{"compound": "triclinic H3F2", "space_group": "P1, triclinic", "system": "at 4.5 GPa", "method": "HSE06+D3(BJ)", "remark": "without LO-TO splitting", "highest-frequency Γ mode without LO–TO splitting [cm^-1]": 4445}
{"compound": "monoclinic NiCuBa2O4", "space_group": "C2/m, monoclinic", "method": "optB88-vdW", "calculated energy gap [eV]": 0.3}